At the GGA-PBEsol level, the (100) surface of CoPtCu2 (space group I-4m2) (5.5 Å film) shows a total magnetic moment per atom of 0.54 μ_B/atom.

According to HSE, V4CrMn3 (space group P4/mmm) has a D(E) averaged from about 0.2 eV below to about 0.2 eV above E_F of 0.442 states/eV per atom.

At the rev-vdW-DF2 level, TiAl3-type InPd3 (space group I4/mmm, no. 139) shows a D(E) averaged from about 0.4 eV below to about 0.4 eV above E_F of 0.589 states/eV per atom.

At the r²SCAN+SOC level, CN2NbTi2 (110) (space group I4mm, no. 107) (10.7 Å thin film) shows a surface energy σ of 1.54 J m⁻².

According to HSEsol, La2Sc3 (11-20) (space group R-3m, no. 166) (6.8 Å thin film) has a work function of 3.01 eV.

According to HSE, a (010) film of IrCo (about 8 Å thick ({0001} on the underlying hexagonal axes)) has a total magnetic moment per atom of 1.41 μ_B/atom.

At the EV93 level, vanadium on the Ti site in strontium hexafluorotitanate (space group Fm-3m, no. 225) (1/4 substitution) shows a total spin moment per cell of 1 Bohr magnetons and a largest local magnetic moment (spin contribution) of 0.996 Bohr magnetons.

According to TM, HgSeTeZn (space group P-4m2, no. 115) has a computed occupied-unoccupied gap of 0.119 eV.